Simulation summary

LDA predicts that fcc Ta has a D(E) averaged from about 0.2 eV below to about 0.2 eV above E_F of 1.264 states/eV per atom and a mean carrier speed at the Fermi energy of 5.494 10⁵ m/s.
RPBE gives hexagonal BaVSe3 (no spin) a D(E) averaged from about 0.2 eV below to about 0.2 eV above E_F of 0.968 states/eV per atom.
RPBE gives a free-standing 2D crystal of MnBiGaTe4 (on the lattice of MnBiInTe4) a D(E) averaged from about 0.2 eV below to about 0.2 eV above E_F of 0.396 states/eV per atom, a spin polarization ratio near the Fermi energy of 23.45 % and a maximum local spin moment of 3.994 μB.
SCAN gives a free-standing 2D crystal of NbSe2 a D(E) averaged from about 0.2 eV below to about 0.2 eV above E_F of 0.884 states/eV per atom.
r2SCAN gives Pb2TiRuO6 (Pmm2) (-0.8% biaxial strain in the (001) plane) (remark: doubtful: the k-mesh, or the interpolation on it, may be too coarse) a D(E) averaged from about 0.2 eV below to about 0.2 eV above E_F of 0.144 states/eV per atom and a spin polarization ratio near the Fermi energy of -80.84 %.
PBEsol predicts that Fe4Ni (Fmmm) (-1% biaxial strain in the (001) plane) has a D(E) averaged from about 0.2 eV below to about 0.2 eV above E_F of 1.063 states/eV per atom, a spin polarization ratio near the Fermi energy of 9.07 %, a maximum local spin moment of 2.289 μB, a strain energy of 2.831 meV atom⁻¹ and a mean biaxial stress (tension positive) of -4.055 GPa.
LDA (VWN) predicts that ScAg3C (Pm-3m) has a D(E) averaged from about 0.2 eV below to about 0.2 eV above E_F of 0.823 states/eV per atom.
PBEsol gives Li4Cu2GeSb (P-4m2) (+3.6% biaxial strain in the (100) plane) a D(E) averaged from about 0.2 eV below to about 0.2 eV above E_F of 0.209 states/eV per atom.
LDA gives ordered Zr0.5Ti0.5Si (Pmc21) (+2.4% biaxial strain in the (001) plane) a D(E) averaged from about 0.2 eV below to about 0.2 eV above E_F of 0.310 states/eV per atom.
PBEsol gives a sheet of WTiTe4 a D(E) averaged from about 0.2 eV below to about 0.2 eV above E_F of 0.682 states/eV per atom.
PBEsol gives hcp Tl a D(E) averaged from about 0.2 eV below to about 0.2 eV above E_F of 0.423 states/eV per atom, a mean carrier speed at the Fermi energy of 11.37 10⁵ m/s, a shear modulus (VRH average) of 6.44 GPa, a Young's modulus (Voigt–Reuss–Hill average) of 18.23 GPa, an elastic modulus C11 of 39.10 GPa and an elastic modulus C12 of 33.71 GPa. As measured, it has a shear modulus of 2.8 GPa (hexagonal), a Young's modulus of 8 GPa (298 K), a C11 of 41.9 GPa (α-Tl, hcp) and a C12 of 35.4 GPa (alpha, hcp, single crystal, 295 K, adiabatic).
PBEsol predicts that Ga3AlN2P2 (P3m1) (-1% biaxial strain in the (11-20) plane) has a D(E) averaged from about 0.2 eV below to about 0.2 eV above E_F of 0.081 states/eV per atom, a strain energy of 2.142 meV atom⁻¹ and a mean biaxial stress (tension positive) of -2.220 GPa.
r2SCAN predicts that TaSi3C4 (P3m1) (-0.8% uniaxial strain along [0001]) has a D(E) averaged from about 0.2 eV below to about 0.2 eV above E_F of 0.283 states/eV per atom.
LDA predicts that CaF2-type CoSi2 (+2% uniaxial strain along [111]) has a D(E) averaged from about 0.2 eV below to about 0.2 eV above E_F of 0.341 states/eV per atom, a mean carrier speed at the Fermi energy of 7.448 10⁵ m/s, a strain energy of 3.737 meV atom⁻¹ and a uniaxial normal stress (compression negative) of 4.727 GPa.
LDA predicts that TiSe (P63/mmc) (on the lattice of TiS) has a D(E) averaged from about 0.2 eV below to about 0.2 eV above E_F of 0.479 states/eV per atom.
PBEsol predicts that half-Heusler LuPtBi has a D(E) averaged from about 0.2 eV below to about 0.2 eV above E_F of 0.084 states/eV per atom.
r2SCAN+rVV10 predicts that AgGaSeTe (Cm) (-2.4% uniaxial strain along [001], other dimensions held) has a D(E) averaged from about 0.2 eV below to about 0.2 eV above E_F of 0.350 states/eV per atom and a mean carrier speed at the Fermi energy of 6.865 10⁵ m/s.
PBE predicts that hcp Y (P63/mmc) has a D(E) averaged from about 0.2 eV below to about 0.2 eV above E_F of 1.996 states/eV per atom and a mean carrier speed at the Fermi energy of 2.557 10⁵ m/s.
PBE gives Ni6Si2Ge (P-6) (on the lattice of Pd6Si2Ge) a D(E) averaged from about 0.2 eV below to about 0.2 eV above E_F of 0.378 states/eV per atom.
revTPSS gives Mo2ReS6 (Cm) a D(E) averaged from about 0.2 eV below to about 0.2 eV above E_F of 0.472 states/eV per atom.
PBE gives WGePt (I4mm) a D(E) averaged from about 0.2 eV below to about 0.2 eV above E_F of 0.581 states/eV per atom and a mean carrier speed at the Fermi energy of 4.130 10⁵ m/s.
vdW-DF predicts that TaMoP2Cl2 (P-6m2) (at 1 GPa) has a D(E) averaged from about 0.2 eV below to about 0.2 eV above E_F of 0.707 states/eV per atom.
RPBE+U predicts that EuTe (Fm-3m) (remark: doubtful) has a D(E) averaged from about 0.2 eV below to about 0.2 eV above E_F of 0.036 states/eV per atom and a spin polarization ratio near the Fermi energy of 99.82 %.
PBEsol gives Nb2CuAl (Pmmm) (+2% biaxial strain in the (001) plane, other dimensions held) a D(E) averaged from about 0.2 eV below to about 0.2 eV above E_F of 0.685 states/eV per atom, a mean carrier speed at the Fermi energy of 3.700 10⁵ m/s, a strain energy of 13.11 meV atom⁻¹ and a mean biaxial stress (tension positive) of 6.730 GPa.